r2SCAN meta-GGA run on beta-Ga₂O₃ (space group C2/m), zinc substituting for gallium, 4-fold O-coordinated Ga site, mean distance 1.84 Å, total magnetic moment 2 μB for q = +1 and 1 μB for q = 0, metastable configuration for q = 0 (remark: one charge would lose its carrier to a band; from an extrapolated curve; such values missed their lab check) finished: structural relaxation energy of the q = +1 state from the atomic positions of the q = 0 state = 0.65 eV, Huang–Rhys factor S for relaxation in charge state +1 from the geometry of charge state 0 = 18
DD-r2SCAN run on cubic O₃Y₂ (space group Ia3̄), vacant yttrium site, 6-fold O-coordinated Y site, mean distance 2.28 Å, total magnetic moment 0 μB for q = -1 and 1 μB for q = -2, metastable configuration for q = -2 (remark: one charge is never the lowest (negative U); a lower electronic state was found; such values missed their lab check) finished: structural relaxation energy of the q = -1 state from the atomic positions of the q = -2 state = 2.93 eV, structural relaxation energy of the q = -2 state from the atomic positions of the q = -1 state = 4.69 eV
HISS run on cubic AsB (space group F4̄3m), chromium substituting for boron, N↑ − N↓ equivalent to 2 μB at q = +1 and 3 μB at q = 0 (remark: may be a broken-symmetry spin state; such values missed their lab check) finished: structural relaxation energy of the q = +1 state from the atomic positions of the q = 0 state = 0.20 eV, Huang–Rhys factor S for relaxation in charge state +1 from the geometry of charge state 0 = 12, ħω_eff, charge state q = +1, along the +1/0 configuration coordinate = 16 meV, structural relaxation energy of the q = 0 state from the atomic positions of the q = +1 state = 0.20 eV, Huang–Rhys factor S for relaxation in charge state 0 from the geometry of charge state +1 = 12, ħω_eff, charge state q = 0, along the +1/0 configuration coordinate = 16 meV
HSE06 hybrid DFT run on GaInO₄Zn (space group P2/m), vacant indium site neighboring tin substituting for gallium, with an ordered cation distribution, In sublattice site surrounded by 6 O at 2.19 Å on average, net spin moment 1 μB when the charge is -1 and 0 μB when it is -2 (remark: the same atoms are lower as another defect; from an extrapolated curve; such values missed their lab check) finished: structural relaxation energy of the q = -1 state from the atomic positions of the q = -2 state = 1.02 eV, Huang–Rhys factor S for relaxation in charge state -1 from the geometry of charge state -2 = 32
r2SCAN meta-GGA run on Si2N2O (space group Cmc21), O on N's site, net spin 0 μB at charge +1 and 1 μB at charge 0 (remark: one charge is never the lowest (negative U); from an extrapolated curve; such values missed their lab check) finished: structural relaxation energy of the q = 0 state from the atomic positions of the q = +1 state = 3.16 eV
HSE06 hybrid DFT run on zincblende AsGa, hydrogen interstitial neighboring oxygen substituting for arsenic, net magnetization 1 μB (q = +1), 0 μB (q = 0), metastable geometry for q = 0 (remark: one charge is never the lowest (negative U); it has rearranged away from the named sites; such values missed their lab check) finished: structural relaxation energy of the q = 0 state from the atomic positions of the q = +1 state = 0.61 eV
r2SCAN meta-GGA run on hexagonal La2O3 (space group P-3m1), Sb on La's site, net spin 0 μB at charge 0 and 1 μB at charge -1 (remark: one charge is never the lowest (negative U); from an extrapolated curve; such values missed their lab check) finished: structural relaxation energy of the q = -1 state from the atomic positions of the q = 0 state = 1.54 eV, Huang–Rhys factor S for relaxation in charge state -1 from the geometry of charge state 0 = 74
HSE06 hybrid DFT run on diamond cubic Si, aluminum on a lattice site neighboring aluminum on a lattice site, N↑ − N↓ equivalent to 0 μB at q = 0 and 1 μB at q = -1 (remark: such values missed their lab check) finished: structural relaxation energy of the q = 0 state from the atomic positions of the q = -1 state = 0.21 eV, Huang–Rhys factor S for relaxation in charge state 0 from the geometry of charge state -1 = 8.6, ħω_eff, charge state q = 0, along the 0/-1 configuration coordinate = 24 meV, structural relaxation energy of the q = -1 state from the atomic positions of the q = 0 state = 0.31 eV, Huang–Rhys factor S for relaxation in charge state -1 from the geometry of charge state 0 = 8.8, ħω_eff, charge state q = -1, along the 0/-1 configuration coordinate = 36 meV
DD-r2SCAN run on anatase TiO2 (space group I41/amd), Cr on Ti's site, net spin 1 μB at charge +1 and 2 μB at charge 0 (remark: such values missed their lab check) finished: structural relaxation energy of the q = +1 state from the atomic positions of the q = 0 state = 1.01 eV, Huang–Rhys factor S for relaxation in charge state +1 from the geometry of charge state 0 = 22, ħω_eff, charge state q = +1, along the +1/0 configuration coordinate = 39 meV, structural relaxation energy of the q = 0 state from the atomic positions of the q = +1 state = 1.26 eV, Huang–Rhys factor S for relaxation in charge state 0 from the geometry of charge state +1 = 28, ħω_eff, charge state q = 0, along the +1/0 configuration coordinate = 40 meV
DD-r2SCAN run on beta-N₄Si₃, silicon-on-nitrogen antisite neighboring aluminum substituting for silicon, N site surrounded by 3 Si atoms averaging 1.73 Å away, m_tot(q = +2) = 0 μB, m_tot(q = +1) = 1 μB (remark: it has rearranged away from the named sites; one charge is never the lowest (negative U); such values missed their lab check) finished: structural relaxation energy of the q = +2 state from the atomic positions of the q = +1 state = 1.75 eV, Huang–Rhys factor S for relaxation in charge state +2 from the geometry of charge state +1 = 41, ħω_eff, charge state q = +2, along the +2/+1 configuration coordinate = 39 meV, structural relaxation energy of the q = +1 state from the atomic positions of the q = +2 state = 1.70 eV, Huang–Rhys factor S for relaxation in charge state +1 from the geometry of charge state +2 = 52, ħω_eff, charge state q = +1, along the +2/+1 configuration coordinate = 29 meV
r2SCAN meta-GGA run on α-Al₂O₃, tungsten substituting for aluminum, N↑ − N↓ equivalent to 2 μB at q = +1 and 3 μB at q = 0 (remark: a lower state was found; such values missed their lab check) finished: structural relaxation energy of the q = +1 state from the atomic positions of the q = 0 state = 1.07 eV, Huang–Rhys factor S for relaxation in charge state +1 from the geometry of charge state 0 = 12, ħω_eff, charge state q = +1, along the +1/0 configuration coordinate = 84 meV, structural relaxation energy of the q = 0 state from the atomic positions of the q = +1 state = 1.08 eV, Huang–Rhys factor S for relaxation in charge state 0 from the geometry of charge state +1 = 12, ħω_eff, charge state q = 0, along the +1/0 configuration coordinate = 83 meV
DD-r2SCAN run on wurtzite AlN, carbon substituting for aluminum, net magnetization 1 μB (q = -2), 0 μB (q = -3), metastable geometry for q = -2 (remark: one charge is never the lowest (negative U); such values missed their lab check) finished: structural relaxation energy of the q = -2 state from the atomic positions of the q = -3 state = 1.04 eV, Huang–Rhys factor S for relaxation in charge state -2 from the geometry of charge state -3 = 17, ħω_eff, charge state q = -2, along the -2/-3 configuration coordinate = 57 meV, structural relaxation energy of the q = -3 state from the atomic positions of the q = -2 state = 1.11 eV, Huang–Rhys factor S for relaxation in charge state -3 from the geometry of charge state -2 = 16, ħω_eff, charge state q = -3, along the -2/-3 configuration coordinate = 64 meV
r2SCAN meta-GGA run on HfO₄Zr (space group Pc), nitrogen interstitial, net magnetization 0 μB (q = +5), 1 μB (q = +4), metastable geometry for q = +4 (remark: a lower electronic state was found; one charge is never the lowest (negative U); an unsure charge correction; one charge would lose its carrier to a band; a lower structure may be missing; such values missed their lab check) finished: structural relaxation energy of the q = +5 state from the atomic positions of the q = +4 state = 0.98 eV
DD-r2SCAN run on monoclinic HfO₂ (space group P2₁/c), tungsten substituting for hafnium neighboring silicon substituting for hafnium, net magnetization 1 μB (q = +1), 2 μB (q = 0), metastable geometry for q = 0 (remark: such values missed their lab check) finished: structural relaxation energy of the q = +1 state from the atomic positions of the q = 0 state = 1.01 eV, Huang–Rhys factor S for relaxation in charge state +1 from the geometry of charge state 0 = 20, ħω_eff, charge state q = +1, along the +1/0 configuration coordinate = 45 meV, structural relaxation energy of the q = 0 state from the atomic positions of the q = +1 state = 1.05 eV, Huang–Rhys factor S for relaxation in charge state 0 from the geometry of charge state +1 = 21, ħω_eff, charge state q = 0, along the +1/0 configuration coordinate = 43 meV
r2SCAN meta-GGA run on bixbyite In₂O₃ (space group Ia3̄), mercury substituting for indium, In site surrounded by 6 O atoms averaging 2.19 Å away, m_tot(q = +1) = 0 μB, m_tot(q = 0) = 1 μB (remark: such values missed their lab check) finished: structural relaxation energy of the q = +1 state from the atomic positions of the q = 0 state = 0.55 eV, Huang–Rhys factor S for relaxation in charge state +1 from the geometry of charge state 0 = 13, ħω_eff, charge state q = +1, along the +1/0 configuration coordinate = 33 meV, structural relaxation energy of the q = 0 state from the atomic positions of the q = +1 state = 0.78 eV, Huang–Rhys factor S for relaxation in charge state 0 from the geometry of charge state +1 = 19, ħω_eff, charge state q = 0, along the +1/0 configuration coordinate = 35 meV
HSE06 hybrid DFT run on rhombohedral AlLaO₃ (space group R3̄c), nitrogen substituting for oxygen, N↑ − N↓ equivalent to 2 μB at q = +1 and 1 μB at q = 0 (remark: one charge is never the lowest (negative U); the spin is unsure; such values missed their lab check) finished: structural relaxation energy of the q = +1 state from the atomic positions of the q = 0 state = 0.96 eV, Huang–Rhys factor S for relaxation in charge state +1 from the geometry of charge state 0 = 26, ħω_eff, charge state q = +1, along the +1/0 configuration coordinate = 29 meV, structural relaxation energy of the q = 0 state from the atomic positions of the q = +1 state = 1.08 eV, Huang–Rhys factor S for relaxation in charge state 0 from the geometry of charge state +1 = 29, ħω_eff, charge state q = 0, along the +1/0 configuration coordinate = 31 meV
r2SCAN meta-GGA run on BN (space group F4̄3m), vacant nitrogen site, N↑ − N↓ equivalent to 1 μB at q = 0 and 0 μB at q = -1 (remark: a lower electronic state was found; such values missed their lab check) finished: structural relaxation energy of the q = 0 state from the atomic positions of the q = -1 state = 1.75 eV, Huang–Rhys factor S for relaxation in charge state 0 from the geometry of charge state -1 = 23, ħω_eff, charge state q = 0, along the 0/-1 configuration coordinate = 71 meV, structural relaxation energy of the q = -1 state from the atomic positions of the q = 0 state = 1.30 eV, Huang–Rhys factor S for relaxation in charge state -1 from the geometry of charge state 0 = 17, ħω_eff, charge state q = -1, along the 0/-1 configuration coordinate = 70 meV
HISS run on zincblende SZn (space group F4̄3m), vacant sulfur site, N↑ − N↓ equivalent to 0 μB at q = 0 and 1 μB at q = -1 (remark: from an extrapolated curve; such values missed their lab check) finished: structural relaxation energy of the q = -1 state from the atomic positions of the q = 0 state = 0.86 eV, Huang–Rhys factor S for relaxation in charge state -1 from the geometry of charge state 0 = 51
r2SCAN meta-GGA run on diamond-cubic Ge, sulfur on a lattice site neighboring carbon on a lattice site, N↑ − N↓ equivalent to 1 μB at q = +1 and 0 μB at q = 0 (remark: such values missed their lab check) finished: structural relaxation energy of the q = +1 state from the atomic positions of the q = 0 state = 0.07 eV, Huang–Rhys factor S for relaxation in charge state +1 from the geometry of charge state 0 = 3.6, ħω_eff, charge state q = +1, along the +1/0 configuration coordinate = 20 meV, structural relaxation energy of the q = 0 state from the atomic positions of the q = +1 state = 0.08 eV, Huang–Rhys factor S for relaxation in charge state 0 from the geometry of charge state +1 = 3.6, ħω_eff, charge state q = 0, along the +1/0 configuration coordinate = 22 meV
HSE06 hybrid DFT run on quartz (O₂Si) (space group P3₂21), vacant oxygen site neighboring germanium substituting for silicon, N↑ − N↓ equivalent to 0 μB at q = 0 and 1 μB at q = -1 (remark: the same atoms are lower as another defect; such values missed their lab check) finished: structural relaxation energy of the q = 0 state from the atomic positions of the q = -1 state = 1.98 eV, Huang–Rhys factor S for relaxation in charge state 0 from the geometry of charge state -1 = 82, ħω_eff, charge state q = 0, along the 0/-1 configuration coordinate = 21 meV, ħω_eff, charge state q = -1, along the 0/-1 configuration coordinate = 23 meV, free-to-bound emission linewidth at 0 K (hole capture in charge state -1) = 0.62 eV
HSE06 hybrid DFT run on zincblende GaP (space group F4̄3m), phosphorus interstitial, net magnetization 0 μB (q = +1), 1 μB (q = 0), metastable geometry for q = +1 (remark: such values missed their lab check) finished: structural relaxation energy of the q = +1 state from the atomic positions of the q = 0 state = 0.25 eV, Huang–Rhys factor S for relaxation in charge state +1 from the geometry of charge state 0 = 25, ħω_eff, charge state q = +1, along the +1/0 configuration coordinate = 9 meV, structural relaxation energy of the q = 0 state from the atomic positions of the q = +1 state = 0.26 eV, Huang–Rhys factor S for relaxation in charge state 0 from the geometry of charge state +1 = 19, ħω_eff, charge state q = 0, along the +1/0 configuration coordinate = 13 meV
HISS run on cubic diamond (C), platinum on a lattice site, N↑ − N↓ equivalent to 1 μB at q = +1 and 0 μB at q = 0 (remark: the spin is unsure; such values missed their lab check) finished: structural relaxation energy of the q = +1 state from the atomic positions of the q = 0 state = 0.38 eV, Huang–Rhys factor S for relaxation in charge state +1 from the geometry of charge state 0 = 17, ħω_eff, charge state q = +1, along the +1/0 configuration coordinate = 23 meV, structural relaxation energy of the q = 0 state from the atomic positions of the q = +1 state = 0.35 eV, Huang–Rhys factor S for relaxation in charge state 0 from the geometry of charge state +1 = 12, ħω_eff, charge state q = 0, along the +1/0 configuration coordinate = 30 meV
HISS run on wurtzite GaN (space group P6₃mc), vacant gallium site neighboring zinc substituting for gallium, net magnetization 0 μB (q = 0), 1 μB (q = -1), metastable geometry for q = -1 (remark: the same atoms are lower as another defect; such values missed their lab check) finished: structural relaxation energy of the q = 0 state from the atomic positions of the q = -1 state = 1.11 eV, Huang–Rhys factor S for relaxation in charge state 0 from the geometry of charge state -1 = 23, ħω_eff, charge state q = 0, along the 0/-1 configuration coordinate = 44 meV, structural relaxation energy of the q = -1 state from the atomic positions of the q = 0 state = 1.09 eV, Huang–Rhys factor S for relaxation in charge state -1 from the geometry of charge state 0 = 25, ħω_eff, charge state q = -1, along the 0/-1 configuration coordinate = 41 meV
HISS run on antiferrodistortive O₃SrTi, platinum substituting for titanium, N↑ − N↓ equivalent to 0 μB at q = 0 and 1 μB at q = -1 (remark: depends on the cell's size; may include a distortion of the host itself; such values missed their lab check) finished: structural relaxation energy of the q = 0 state from the atomic positions of the q = -1 state = 1.58 eV, Huang–Rhys factor S for relaxation in charge state 0 from the geometry of charge state -1 = 43, ħω_eff, charge state q = 0, along the 0/-1 configuration coordinate = 32 meV, ħω_eff, charge state q = -1, along the 0/-1 configuration coordinate = 31 meV, free-to-bound emission linewidth at 0 K (hole capture in charge state -1) = 0.60 eV
HSE06 hybrid DFT run on zincblende TeZn, scandium substituting for zinc, N↑ − N↓ equivalent to 0 μB at q = +1 and 1 μB at q = 0 (remark: such values missed their lab check) finished: structural relaxation energy of the q = +1 state from the atomic positions of the q = 0 state = 0.18 eV, Huang–Rhys factor S for relaxation in charge state +1 from the geometry of charge state 0 = 10, ħω_eff, charge state q = +1, along the +1/0 configuration coordinate = 16 meV, structural relaxation energy of the q = 0 state from the atomic positions of the q = +1 state = 0.18 eV, Huang–Rhys factor S for relaxation in charge state 0 from the geometry of charge state +1 = 10, ħω_eff, charge state q = 0, along the +1/0 configuration coordinate = 16 meV
DD-r2SCAN run on 4H-SiC (space group P63mc), As on Si's site next to P on C's site, on the hexagonal site of C and the quasi-cubic site of Si, net spin 0 μB at charge +2 and 1 μB at charge +1, in a metastable form at charge +2 (remark: the same atoms are lower as another defect; one charge is never the lowest (negative U); the pair isn't bound at some charges; such values missed their lab check) finished: structural relaxation energy of the q = +2 state from the atomic positions of the q = +1 state = 0.80 eV, Huang–Rhys factor S for relaxation in charge state +2 from the geometry of charge state +1 = 21, ħω_eff, charge state q = +2, along the +2/+1 configuration coordinate = 35 meV, ħω_eff, charge state q = +1, along the +2/+1 configuration coordinate = 31 meV, free-to-bound emission linewidth at 0 K (hole capture in charge state +1) = 0.44 eV
HSE06 hybrid DFT run on MgO (space group Fm3̄m), rhodium substituting for magnesium, N↑ − N↓ equivalent to 1 μB at q = 0 and 2 μB at q = -1 (remark: such values missed their lab check) finished: structural relaxation energy of the q = 0 state from the atomic positions of the q = -1 state = 1.52 eV, Huang–Rhys factor S for relaxation in charge state 0 from the geometry of charge state -1 = 22, ħω_eff, charge state q = 0, along the 0/-1 configuration coordinate = 63 meV, structural relaxation energy of the q = -1 state from the atomic positions of the q = 0 state = 1.64 eV, Huang–Rhys factor S for relaxation in charge state -1 from the geometry of charge state 0 = 24, ħω_eff, charge state q = -1, along the 0/-1 configuration coordinate = 63 meV
HSE06 hybrid DFT run on wurtzite OZn, phosphorus substituting for oxygen, net magnetization 0 μB (q = +5), 1 μB (q = +4), metastable geometry for q = +5 (remark: it has rearranged away from the named sites; the same atoms are lower as another defect; one charge is never the lowest (negative U); an unsure charge correction; such values missed their lab check) finished: structural relaxation energy of the q = +5 state from the atomic positions of the q = +4 state = 1.24 eV, Huang–Rhys factor S for relaxation in charge state +5 from the geometry of charge state +4 = 71, ħω_eff, charge state q = +5, along the +5/+4 configuration coordinate = 15 meV, ħω_eff, charge state q = +4, along the +5/+4 configuration coordinate = 17 meV
DD-r2SCAN run on rutile GeO₂ (space group P4₂/mnm), niobium substituting for germanium, N↑ − N↓ equivalent to 0 μB at q = +1 and 1 μB at q = 0 (remark: such values missed their lab check) finished: structural relaxation energy of the q = +1 state from the atomic positions of the q = 0 state = 0.87 eV, Huang–Rhys factor S for relaxation in charge state +1 from the geometry of charge state 0 = 12, ħω_eff, charge state q = +1, along the +1/0 configuration coordinate = 65 meV, structural relaxation energy of the q = 0 state from the atomic positions of the q = +1 state = 0.86 eV, Huang–Rhys factor S for relaxation in charge state 0 from the geometry of charge state +1 = 12, ħω_eff, charge state q = 0, along the +1/0 configuration coordinate = 64 meV